Simulation summary

A Zn atom (neighbours O at 2.02, 2.06, 2.08 and 2.31 Å; H at 1.65 Å; nearest metal Zn at 3.02 Å; 1.65 Å from the defect) at interstitial H (charge -1; as H on metal; nearest metals Zn at 1.7 Å, Zn at 1.8 Å, In at 2.9 Å, Zn at 3.0 Å and Zn at 3.2 Å) in amorphous In-Zn oxide (In:Zn = 1:2) was studied in r²SCAN ΔSCF (remark: not checked against measurements; a learned potential made the glass; usually not the lowest form at this charge; without the cell's charged background, about 0.2 eV higher per unit of positive charge), where its ΔE_B(Zn 2p) with respect to the pristine-film Zn average equals -0.03 eV.
Within HSE06 ΔSCF on r²SCAN geometries, a Zn atom (neighbours O at 1.88, 1.93, 1.99 and 2.11 Å; nearest metal Ga at 3.14 Å; 2.43 Å from the defect) at interstitial H (charge +1; as a hydroxyl; nearest metals Zn at 2.4 Å, In at 2.5 Å, Zn at 2.7 Å, In at 2.8 Å and Ga at 2.8 Å) in amorphous mixed oxide of indium, gallium and zinc in the atomic proportions 3:1:2 (remark: not checked against measurements; a learned potential made the glass; without the cell's charged background, about 0.2 eV higher per unit of positive charge) is found to have a ΔE_B(Zn 2p) with respect to the pristine-film Zn average of 0.44 eV.
A Zn atom (with a share of the trapped electrons; neighbours O at 2.03, 2.03 and 2.10 Å; nearest metal Ga at 2.49 Å; 1.74 Å from the defect) at an O vacancy holding one H (charge -1; as H on metal; the missing O was bonded to 1 Ga and 2 Zn; nearest metals Ga at 1.6 Å, Zn at 1.7 Å, Zn at 2.3 Å, Zn at 3.1 Å and Zn at 3.2 Å) in amorphous mixed oxide of indium, gallium and zinc in the atomic proportions 1:1:4 was studied in HSE06 ΔSCF on r²SCAN geometries (remark: not checked against measurements; a learned potential made the glass; metals trap two of the electrons, and in HSE06 such forms are almost never as stable as charge +1; without the cell's charged background, about 0.2 eV higher per unit of positive charge), where its ΔE_B(Zn 2p) with respect to the pristine-film Zn average equals -0.05 eV.
Within r²SCAN ΔSCF on HSE06 geometries, a Zn atom (bonded to 3 O at 1.92 to 2.04 Å and 1 S at 2.26 Å; bonded to the added S; 1.6 Å into the amorphous InGaZn4O7 from the interface) at an O vacancy with added S (charge 0; 0.1 Å into the amorphous Al2O3 from the interface) in a stack of a-Al2O3-coated a-InGaZn4O7 (remark: atoms' shifts narrowly missed their lab check; one small model of the interface; includes a wider rearrangement of the stack) is found to have a ΔBE(Zn 2p) vs. the interior mean of defect-free amorphous InGaZn4O7 of 0.28 eV.
Within r²SCAN ΔSCF, a metal with a share of the trapped electrons at interstitial H (charge -1; with two electrons trapped on metals) in amorphous In-Zn-O with In:Zn = 1:3 (remark: not checked against measurements; a learned potential made the glass; without the cell's charged background, about 0.2 eV higher per unit of positive charge; most sites may ionize in a larger cell; some sites include a lasting rearrangement of the glass; most sites are probably less stable than at charge +1) is found to have a mean Zn 2p core-level binding-energy shift over 20 Zn sites (relative to the Zn mean in the defect-free film) of -0.10 eV, a lowest shift in Zn 2p core-electron binding energy (ΔCEBE) among 20 zinc sites, measured from the zinc mean in the defect-free film of -0.64 eV and a Zn 2p binding energy minus its mean over Zn atoms in the defect-free film, highest of 20 sites where the atom in question is Zn of 0.44 eV.
Within LAK ΔSCF on r²SCAN geometries, a Zn atom (neighbours O at 2.00, 2.01, 2.03, 2.08 and 2.31 Å; nearest metal Zn at 2.88 Å) in amorphous mixed oxide of indium, gallium and zinc in the atomic proportions 1:4:1 (quenched structure 3, no defects) (remark: not checked against measurements; a learned potential made the glass) is found to have a ΔE_B(Zn 2p) with respect to the pristine-film Zn average of 0.12 eV.
Within HSE06 ΔSCF on r²SCAN geometries, a Zn atom (neighbours O at 1.91, 1.91, 2.04 and 2.09 Å; nearest metal Zn at 2.68 Å) in amorphous In-Zn-O with In:Zn = 5:1 (quenched structure 3, no defects) (remark: not checked against measurements; a learned potential made the glass) is found to have a ΔE_B(Zn 2p) with respect to the pristine-film Zn average of -0.14 eV.
Within r²SCAN ΔSCF, a Zn atom (neighbours O at 1.91, 1.95 and 1.99 Å; H at 1.71 Å; nearest metal Zn at 2.82 Å; 1.71 Å from the defect) at an O vacancy holding two H (charge 0; as two H on metals; the missing O was bonded to 4 Zn; nearest metals Zn at 1.7 Å, Zn at 2.0 Å, Zn at 2.1 Å, Zn at 2.6 Å and In at 3.1 Å) in amorphous In-Zn-O with In:Zn = 1:5 (remark: not checked against measurements; a learned potential made the glass) is found to have a ΔE_B(Zn 2p) with respect to the pristine-film Zn average of 0.17 eV.
A Zn atom (with a share of the trapped electrons; neighbours O at 1.96, 2.06 and 2.20 Å; nearest metal Zn at 2.42 Å; 2.44 Å from the defect) at interstitial H (charge -1; as a hydroxyl; nearest metals Zn at 2.3 Å, Zn at 2.3 Å, Zn at 2.4 Å, Zn at 2.6 Å and Zn at 2.9 Å) in amorphous Ga-Zn oxide (Ga:Zn = 1:5) was studied in LAK ΔSCF on r²SCAN geometries (remark: not checked against measurements; a learned potential made the glass; it may ionize in a larger cell; metals trap two of the electrons, and in HSE06 such forms are almost never as stable as charge +1; includes a lasting rearrangement of the glass; without the cell's charged background, about 0.2 eV higher per unit of positive charge), where its ΔE_B(Zn 2p) with respect to the pristine-film Zn average equals -0.66 eV.
Within LAK ΔSCF on r²SCAN geometries, a Zn atom (neighbours O at 1.90, 1.97 and 1.99 Å; H at 1.66 Å; nearest metal Zn at 2.63 Å; 1.66 Å from the defect) at an O vacancy holding one H (charge +1; as H on metal; the missing O was bonded to 2 In and 2 Zn; nearest metals Zn at 1.8 Å, In at 2.2 Å, In at 2.2 Å, Zn at 2.9 Å and Zn at 3.5 Å) in amorphous mixed oxide of indium, gallium and zinc in the atomic proportions 5:1:3 (remark: not checked against measurements; a learned potential made the glass; without the cell's charged background, about 0.2 eV higher per unit of positive charge) is found to have a ΔE_B(Zn 2p) with respect to the pristine-film Zn average of 0.38 eV.
Within LAK ΔSCF on r²SCAN geometries, a Zn atom (neighbours O at 1.99, 2.01 and 2.03 Å; H at 1.66 Å; nearest metal Zn at 2.77 Å; 1.66 Å from the defect) at an O vacancy with one H 4.1 Å away (charge -1; as H on metal; the missing O was bonded to 2 In and 2 Zn; the metals nearest to the vacant site are Zn at 1.6 Å, In at 1.8 Å, In at 2.5 Å, In at 3.1 Å and Zn at 3.3 Å) in amorphous In-Zn-O with In:Zn = 1:1 (remark: not checked against measurements; a learned potential made the glass; metals trap two of the electrons, and in HSE06 such forms are almost never as stable as charge +1; without the cell's charged background, about 0.2 eV higher per unit of positive charge) is found to have a ΔE_B(Zn 2p) with respect to the pristine-film Zn average of 0.34 eV.
Within HSE06 ΔSCF on r²SCAN geometries, a Zn atom (with a share of the trapped electrons; neighbours O at 1.98, 2.00 and 2.00 Å; nearest metal Zn at 2.58 Å; 1.64 Å from the defect) at an O vacancy (charge 0; the missing O was bonded to 4 Zn; nearest metals Zn at 1.6 Å, Zn at 1.6 Å, Zn at 1.7 Å, Zn at 2.1 Å and Ga at 3.5 Å) in amorphous mixed oxide of indium, gallium and zinc in the atomic proportions 5:1:6 (remark: not checked against measurements; a learned potential made the glass) is found to have a ΔE_B(Zn 2p) with respect to the pristine-film Zn average of -0.03 eV.
Within HSE06 ΔSCF on r²SCAN geometries, a Zn atom (neighbours O at 2.02, 2.03, 2.03 and 2.17 Å; H at 1.83 Å; nearest metal Zn at 2.96 Å; 1.83 Å from the defect) at interstitial H (charge -1; as H on metal; nearest metals Zn at 1.8 Å, In at 2.0 Å, Zn at 2.6 Å, Ga at 2.8 Å and Ga at 2.9 Å) in amorphous In-Ga-Zn oxide (In:Ga:Zn = 1:3:2) (remark: not checked against measurements; a learned potential made the glass; usually not the lowest form at this charge; without the cell's charged background, about 0.2 eV higher per unit of positive charge) is found to have a ΔE_B(Zn 2p) with respect to the pristine-film Zn average of -0.08 eV.
Within LAK ΔSCF on r²SCAN geometries, a Zn atom (neighbours O at 1.95, 1.97, 2.03 and 2.07 Å; nearest metal Zn at 2.88 Å; 2.66 Å from the defect) at interstitial H (charge +1; as a hydroxyl; nearest metals In at 2.6 Å, Zn at 2.7 Å, In at 2.7 Å, Ga at 2.7 Å and In at 3.0 Å) in amorphous mixed oxide of indium, gallium and zinc in the atomic proportions 2:1:2 (remark: not checked against measurements; a learned potential made the glass; without the cell's charged background, about 0.2 eV higher per unit of positive charge) is found to have a ΔE_B(Zn 2p) with respect to the pristine-film Zn average of 0.66 eV.
Cu on Zn's site in zinc-blende ZnSe [F-43m] (charge -1, atom: Zn with 4 Se at 2.42 to 2.47 Å, 4.0 Å from the defect) was studied in r²SCAN ΔSCF (remark: such values missed their lab check, which had only other elements), where its change in zinc 2p binding energy from its perfect-crystal value equals -0.41 eV, its initial-state Zn 2p binding-energy shift with respect to the pristine crystal equals -0.39 eV and its ΔE_B(Zn 2p) due to final-state effects (vs. the pristine host) equals -0.02 eV.
The nearest metal to an H on metal at interstitial H (charge -1) in amorphous mixed oxide of indium, gallium and zinc in the atomic proportions 4:2:3 was studied in r²SCAN ΔSCF (remark: not checked against measurements; a learned potential made the glass; without the cell's charged background, about 0.2 eV higher per unit of positive charge; some sites include a lasting rearrangement of the glass; most sites probably have a lower form), where its mean Zn 2p core-level binding-energy shift over 8 Zn sites (relative to the Zn mean in the defect-free film) equals -0.01 eV.
Within r²SCAN ΔSCF, a Zn atom (neighbours O at 1.89, 2.00, 2.23 and 2.30 Å; H at 1.74 Å; nearest metal In at 3.11 Å; 1.74 Å from the defect) at an O vacancy holding one H (charge +1; as H on metal; the missing O was bonded to 4 In and 1 Zn; nearest metals Zn at 2.1 Å, In at 2.3 Å, In at 2.3 Å, In at 2.5 Å and In at 2.7 Å) in amorphous In-Zn-O with In:Zn = 2:1 (remark: not checked against measurements; a learned potential made the glass; without the cell's charged background, about 0.2 eV higher per unit of positive charge) is found to have a ΔE_B(Zn 2p) with respect to the pristine-film Zn average of 0.31 eV.
A Zn atom (with a share of the trapped electrons; neighbours O at 1.97 and 2.09 Å; nearest metal Ga at 2.42 Å; 1.5 Å from the defect) at an O vacancy with one H 3.4 Å away (charge -1; as H on metal; the missing O was bonded to 1 Ga and 3 Zn; the metals nearest to the vacant site are Zn at 1.5 Å, Ga at 1.6 Å, Zn at 2.8 Å, Zn at 3.3 Å and Zn at 3.4 Å) in amorphous In-Ga-Zn oxide (In:Ga:Zn = 1:1:2) was studied in r²SCAN ΔSCF (remark: not checked against measurements; a learned potential made the glass; metals trap two of the electrons, and in HSE06 such forms are almost never as stable as charge +1; without the cell's charged background, about 0.2 eV higher per unit of positive charge), where its ΔE_B(Zn 2p) with respect to the pristine-film Zn average equals 0.64 eV.
Within r²SCAN ΔSCF, a pair made of Zn incorporated on the Ga sublattice and Si incorporated on the In sublattice (Zn_Ga–Si_In) in CuAu-I ordered InGaAs2 (In and Ga in alternate (001) planes (the real alloy is mostly random), charge 0, atom: Zn with 4 As at 2.46 to 2.54 Å, part of the defect) (remark: such values missed their lab check, which had only other elements; one k-point can split like atoms by about 0.3 eV) is found to have a Zn 2p XPS chemical shift vs. Zn on the Ga site (q = -1) of 0.27 eV, an initial-state Zn 2p binding-energy shift with respect to the Zn_Ga defect with charge -1 of 0.25 eV and a final-state screening term in ΔE_B(Zn 2p) relative to Zn_Ga(q = -1) of 0.02 eV.
A Zn atom (neighbours O at 1.97, 2.03 and 2.05 Å; H at 1.62 Å; nearest metal Zn at 2.77 Å; 1.62 Å from the defect) at an O vacancy with one H 2.2 Å away (charge -1; as H on metal; the missing O was bonded to 2 Ga and 1 Zn; the metals nearest to the vacant site are Ga at 1.6 Å, Ga at 1.6 Å, Zn at 2.1 Å, Ga at 3.2 Å and Zn at 3.4 Å) in a-InGaZnO4 cooled at a rate of 3 × 10¹² K/s was studied in r²SCAN ΔSCF (remark: not checked against measurements; a learned potential made the glass; metals trap two of the electrons, and in HSE06 such forms are almost never as stable as charge +1; without the cell's charged background, about 0.2 eV higher per unit of positive charge), where its ΔE_B(Zn 2p) with respect to the pristine-film Zn average equals 0.18 eV.
A Zn atom (with a share of the trapped electrons; neighbours O at 1.94, 2.00 and 2.03 Å; nearest metal Zn at 2.45 Å; 1.77 Å from the defect) at an O vacancy (charge 0; the missing O was bonded to 4 Zn; nearest metals Zn at 1.6 Å, Zn at 1.8 Å, Zn at 1.8 Å, Zn at 2.9 Å and Zn at 3.1 Å) in amorphous mixed oxide of indium, gallium and zinc in the atomic proportions 1:3:6 was studied in HSE06 ΔSCF on r²SCAN geometries (remark: not checked against measurements; a learned potential made the glass), where its ΔE_B(Zn 2p) with respect to the pristine-film Zn average equals -0.31 eV.
Within HSE06 ΔSCF on r²SCAN geometries, a Zn atom (with a share of the trapped electrons; neighbours O at 1.93, 2.08 and 2.11 Å; nearest metal Ga at 2.39 Å; 1.62 Å from the defect) at an O vacancy with one H 2.4 Å away (charge -1; as H on metal; the missing O was bonded to 1 Ga and 2 Zn; the metals nearest to the vacant site are Ga at 1.4 Å, Zn at 1.6 Å, Zn at 1.7 Å, Ga at 3.3 Å and Ga at 3.4 Å) in amorphous Ga-Zn-O with Ga:Zn = 1:1 (remark: not checked against measurements; a learned potential made the glass; metals trap two of the electrons; without the cell's charged background, about 0.2 eV higher per unit of positive charge) is found to have a ΔE_B(Zn 2p) with respect to the pristine-film Zn average of 0.33 eV.
Within r²SCAN ΔSCF, a Zn atom (neighbours O at 1.94, 1.94, 1.99 and 2.03 Å; nearest metal Ga at 2.93 Å) in amorphous Ga-Zn-O with Ga:Zn = 2:1 (quenched structure 3, no defects) (remark: not checked against measurements; a learned potential made the glass) is found to have a ΔE_B(Zn 2p) with respect to the pristine-film Zn average of -0.29 eV.
The nearest metal to an H on metal at an O vacancy holding one H (charge +1) in amorphous mixed oxide of indium, gallium and zinc in the atomic proportions 2:1:3 was studied in LAK ΔSCF on r²SCAN geometries (remark: not checked against measurements; a learned potential made the glass; without the cell's charged background, about 0.2 eV higher per unit of positive charge; some sites include a lasting rearrangement of the glass), where its lowest shift in Zn 2p core-electron binding energy (ΔCEBE) among 10 zinc sites, measured from the zinc mean in the defect-free film equals -0.28 eV and its Zn 2p binding energy minus its mean over Zn atoms in the defect-free film, highest of 10 sites where the atom in question is Zn equals 0.60 eV.